compound  case  method  remark  result
CO/RuO2(110) adsorption system with a bare substrate  coverage 0.85 per nm², intact  RPBE  the slab's magnetism is unchecked  shortest bond from adsorbate C to surface Ru 1.90 Å
layered hexagonal AlN (layers constrained to be planar) co-doped with 4.17% Si on the cation sublattice and 4.17% C on the anion sublattice  stress-free, one quasi-random Al46Si2C2N46 cell  r2SCAN+rVV10  -  volume per cation 19.40 Å^3; c/a axial ratio 1.265
amorphous Ga-Zn oxide (Ga:Zn = 5:1)  O atom (bonded to 2 Ga and 2 Zn; to 2 Ga and 1 Zn without the defect; 2.62 Å from the defect) at an O vacancy holding two H (charge 0; as two H on metals; the missing O was bonded to 3 Ga; nearest metals Ga at 1.7 Å, Ga at 1.9 Å, Ga at 2.1 Å, Zn at 2.9 Å and Ga at 3.0 Å)  HSE06 on r2SCAN geometries  such values missed their lab check; a learned potential made the glass  ¹⁷O QCC (C_Q) 2.40 MHz
gas-phase protolysis Rh(MeCp)(chd) + HBr → Rh(chd)Br + MeCpH  MeCpH: 1-methylcyclopentadiene, chd: 1,3-cyclohexadiene  ωB97X-D3(BJ)  -  entropy change of the reaction at 298 K and 1 bar 49.6 J/(mol K); reaction zero-point energy change ΔE_ZPE 8.8 kJ/mol